wurtzite Al0.75Sc0.25N containing 16.7 at.% gallium relative to total cations, (0001) film, -1% biaxial strain, one Al28Sc12Ga8N48 SQS / r2SCAN+rVV10 (remark: not checked against measurements) / static permittivity perpendicular to c (at fixed strain): 9.21 / static permittivity along c (at fixed strain): 11.48
dissociation of adsorbed SiH2I2 into SiH2I* and I* on Si-terminated NbSi2(10-12) / optB88-vdW//rev-vdW-DF2 (remark: the same calculation in rev-vdW-DF2 missed its lab check; an adsorbate has partly split; it probably has a faster way to split) / activation barrier from the adsorbed reactant: 0.02 eV
m-hafnium oxide, interstitial carbon atom (C_{i}) / r2SCAN with HSE06 band edges (remark: a lower state may be missing; an unsure finite-size correction; the host's gap may be too narrow) / transition level above valence band (+4/+2): 1.98 eV / transition level below conduction band (+4/+2): 3.71 eV
IGZO (InGaZnO4) in P2/m, tin–vacancy complex (Sn_{In}–Vac_{In}), cation-ordered cell, minimum-energy defect configuration for every charge state / r²SCAN (remark: not checked against measurements) / relaxation volume (charge -2, Fermi level at the valence band top): -2.7 Å³ / relaxation volume (charge -2, Fermi level at the conduction band bottom): -9.1 Å³ / slope of the formation energy with tensile biaxial strain in the (001) plane (charge -2, Fermi level at the valence band top): 30 meV/% / slope of the formation energy with tensile strain under uniaxial stress along [100] (charge -2, Fermi level at the valence band top): 14 meV/%
N_O in amorphous In-Ga-Zn-O (In:Ga:Zn = 3:1:1), in place of an O atom that had three In nearest neighbors at 2.06, 2.06 and 2.17 Å / HSE06 (relaxed in HSE06) (remark: a learned potential made the glass; not checked against measurements, and a related check on crystals missed; the RPA puts such levels lower in energy; one site in one model) / transition level below conduction band (+1/-1): 0.54 eV
cubic indium oxide, indium vacancy defect (Vac_{In}), 6-fold O-coordinated In site, mean distance 2.19 Å, total magnetic moment 2 μB for q = +1 and 1 μB for q = 0 / HSE06 + one-dimensional multiphonon theory (remark: the same atoms are lower as another defect; the carrier changes its orbital on the way; the host also self-traps holes; from an extrapolated curve; such values missed their lab check badly, and real capture can be far faster) / direct multiphonon capture cross-section at 300 K (hole capture at charge 0): 3.4e-15 cm² / direct multiphonon capture cross-section at 150 K (hole capture at charge 0): 5.6e-15 cm² / direct multiphonon capture cross-section at 450 K (hole capture at charge 0): 2.4e-15 cm² / direct multiphonon capture coefficient at 300 K (hole capture at charge 0): 1.8e-08 cm³/s / activation energy of the capture cross-section near 300 K (hole capture at charge 0): -0.02 eV
amorphous In-Ga-Zn oxide (In:Ga:Zn = 1:3:6), H atom (neighbours Ga at 1.53 Å (which has 3 O); nearest O at 2.72 and 2.78 Å; H at 2.01 Å) at an O vacancy holding two H (charge 0; as two H on metals; the missing O was bonded to 1 In, 1 Ga and 1 Zn; nearest metals Ga at 2.2 Å, Zn at 2.2 Å, In at 2.3 Å, Zn at 3.3 Å and Zn at 3.5 Å) / HSE06 on r2SCAN geometries (remark: such values missed their lab check, which had only other elements; a learned potential made the glass) / quadrupole coupling C_Q of ²H: 0.084 MHz / field-gradient asymmetry η: 0.01
ALD surface step Al(CH3CH(CH2)CH3)Cl2* → AlCl2* + CH3CH(CH2)CH3* on the Al/Ir-terminated IrAl(110) slab / harmonic transition-state theory on RPBE//rev-vdW-DF2 (remark: an earlier saddle may be higher) / log10 of the forward rate constant in s⁻¹ (200 °C): 10.8 / log10 of the forward rate constant in s⁻¹ (300 °C): 11.1 / log10 of the forward rate constant in s⁻¹ (400 °C): 11.2 / log10 of the backward rate constant in s⁻¹ (300 °C, per site at unit coverages): 8.0 / log10 of the reaction probability per collision from the gas (300 °C): -0.9
neutral Ru atom interacting with a neutral Tl atom in vacuum, lowest-energy state found, with respect to the isolated atoms / scalar-relativistic MP2 (remark: not checked against measurements; lacks spin-orbit coupling, which matters here; far from CCSD(T), as second order isn't enough) / interaction energy (1.8 Å apart): 7.217 eV
polar orthorhombic (Pca21) ZrO2 with Al on 12.5% of the cation sites and F on 6.25% of the anion sites, relaxed lattice parameters and positions (zero stress), one Zr28Al4O60F4 SQS, no configurational averaging / r2SCAN+rVV10 (remark: the polar phase is strongly distorted; a more distorted form of the stress-free polar phase is lower; linear only in small fields) / mean static permittivity (at fixed strain): 31.4 / static permittivity along the long axis a (at fixed strain): 18.8 / static permittivity along b (at fixed strain): 29.7 / static permittivity along the polar axis c (at fixed strain): 45.6
monoclinic zirconia, carbon–titanium complex (C_{O}–Ti_{Zr}), q = +2, 3-coordinate O site, point group C1 / HSE06 at r2SCAN's lattice / mean distance from C to 2 O neighbours (for the defect's C): 1.453 Å
elementary step SiICH2CHCH2* → CH2CHCH2* + SiI* on Si-terminated RhSi(011) in the MnP structure (b < a < c setting) / optB88-vdW//rev-vdW-DF2 (remark: the same calculation in rev-vdW-DF2 missed its lab check) / activation barrier from the adsorbed reactant: 0.88 eV